{"compound": "Mg2NiO3", "space_group": "Immm", "method": "r2SCAN+rVV10", "K_0 [GPa]": 186}